Simulation summary

Crystal & Functional & Valence band offset of the film with respect to the substrate [eV] & Conduction band offset of the film with respect to the substrate [eV] \\
\hline
F-43m SiC(100) on Fm-3m LaP(100) & r2SCAN+rVV10 with HSE06 band edges & -1.37 & 0.78 \\
SrSnO$_{3}$(010) [Pnma] on HfO$_{2}$(001) [P4$_{2}$/nmc] & r2SCAN+rVV10 with HSE06 band edges & 1.21 & -1.52 \\